We ran DFT-r2SCAN on La2Au4Zn3In (space group P-4m2) and found that its energy width ΔE of the hyperbolic window is 0.00 eV and its absorptive part ε2 of the interband dielectric function averaged from 800 to 2500 nm is 46. When Mg3InGa2 (space group P4/mmm) is calculated with DFT-r2SCAN, the energy width ΔE of the hyperbolic window is 0.00 eV and the absorptive part ε2 of the interband dielectric function averaged from 800 to 2500 nm is 23. We ran DFT-r2SCAN on CaPt5B2 (space group Immm) and found that its energy width ΔE of the hyperbolic window is 0.00 eV and its absorptive part ε2 of the interband dielectric function averaged from 800 to 2500 nm is 26. We ran DFT-r2SCAN on La5IrGa2 (space group Pbam) and found that its energy width ΔE of the hyperbolic window is 0.00 eV and its absorptive part ε2 of the interband dielectric function averaged from 800 to 2500 nm is 43. We ran r2SCAN+rVV10 on In5Bi3 (space group Cmmm) and found that its energy width ΔE of the hyperbolic window is 0.00 eV and its absorptive part ε2 of the interband dielectric function averaged from 800 to 2500 nm is 85. When La3Se2S (space group Immm) is calculated with r2SCAN+rVV10, the energy width ΔE of the hyperbolic window is 0.00 eV and the absorptive part ε2 of the interband dielectric function averaged from 800 to 2500 nm is 6.2. We ran DFT-r2SCAN on CuZn13 (space group C2/m) and found that its energy width ΔE of the hyperbolic window is 0.00 eV and its absorptive part ε2 of the interband dielectric function averaged from 800 to 2500 nm is 80. When YSc2Ag3 (space group P4/mmm) is calculated with DFT-r2SCAN, the energy width ΔE of the hyperbolic window is 0.00 eV and the absorptive part ε2 of the interband dielectric function averaged from 800 to 2500 nm is 25. We ran DFT-r2SCAN on ScNi3Ga2 (space group P6/mmm) and found that its energy width ΔE of the hyperbolic window is 0.00 eV and its absorptive part ε2 of the interband dielectric function averaged from 800 to 2500 nm is 34. We ran DFT-r2SCAN on V2FeNi9 (space group P4/mmm) and found that its energy width ΔE of the hyperbolic window is 0.00 eV and its absorptive part ε2 of the interband dielectric function averaged from 800 to 2500 nm is 57. We ran r2SCAN+rVV10 on BaPt2Bi2 (space group P2_1/m) and found that its energy width ΔE of the hyperbolic window is 0.00 eV and its absorptive part ε2 of the interband dielectric function averaged from 800 to 2500 nm is 29. We ran DFT-r2SCAN on Ca3YPd8 (space group R3m) and found that its energy width ΔE of the hyperbolic window is 0.00 eV and its absorptive part ε2 of the interband dielectric function averaged from 800 to 2500 nm is 37. When ScZrIr6 (space group P4/mmm) is calculated with DFT-r2SCAN, the energy width ΔE of the hyperbolic window is 0.00 eV and the absorptive part ε2 of the interband dielectric function averaged from 800 to 2500 nm is 48. We ran DFT-r2SCAN on Mg3In5 (space group I4/mmm) and found that its energy width ΔE of the hyperbolic window is 0.00 eV and its absorptive part ε2 of the interband dielectric function averaged from 800 to 2500 nm is 61. We ran DFT-r2SCAN on NiCu2Zn (space group P4/mmm) and found that its energy width ΔE of the hyperbolic window is 0.00 eV and its absorptive part ε2 of the interband dielectric function averaged from 800 to 2500 nm is 32. We ran DFT-r2SCAN on Pd6PtGa (space group P4/mmm) and found that its energy width ΔE of the hyperbolic window is 0.00 eV and its absorptive part ε2 of the interband dielectric function averaged from 800 to 2500 nm is 55. We ran DFT-r2SCAN on LaCu4Al6 (space group P-6m2) and found that its energy width ΔE of the hyperbolic window is 0.00 eV and its absorptive part ε2 of the interband dielectric function averaged from 800 to 2500 nm is 47. We ran DFT-r2SCAN on PdAg (space group P-6m2) and found that its energy width ΔE of the hyperbolic window is 0.00 eV and its absorptive part ε2 of the interband dielectric function averaged from 800 to 2500 nm is 19. We ran DFT-r2SCAN on IrZn2 (space group I4/mmm) and found that its energy width ΔE of the hyperbolic window is 0.00 eV and its absorptive part ε2 of the interband dielectric function averaged from 800 to 2500 nm is 12. When LaPdIn4 (space group Cmcm) is calculated with DFT-r2SCAN, the energy width ΔE of the hyperbolic window is 0.00 eV and the absorptive part ε2 of the interband dielectric function averaged from 800 to 2500 nm is 48. When Cu2PdSnS4 (space group I-42m) is calculated with DFT-r2SCAN, the energy width ΔE of the hyperbolic window is 0.00 eV and the absorptive part ε2 of the interband dielectric function averaged from 800 to 2500 nm is 11. We ran DFT-r2SCAN on Hf5ZrN5 (space group C2/m) and found that its energy width ΔE of the hyperbolic window is 0.00 eV and its absorptive part ε2 of the interband dielectric function averaged from 800 to 2500 nm is 45. We ran DFT-r2SCAN on Ca3Pd2Ga9 (space group Immm) and found that its energy width ΔE of the hyperbolic window is 0.00 eV and its absorptive part ε2 of the interband dielectric function averaged from 800 to 2500 nm is 33. We ran DFT-r2SCAN on MgPtGe2 (space group Cmcm) and found that its energy width ΔE of the hyperbolic window is 0.00 eV and its absorptive part ε2 of the interband dielectric function averaged from 800 to 2500 nm is 38.